Computed values

Within PBEsol, tetragonal W5Cr intermetallic in P4/mmm (constrained to the V5Cr lattice) is found to have a lowest optical phonon at the zone centre (negative if imaginary) of 110.9 cm⁻¹.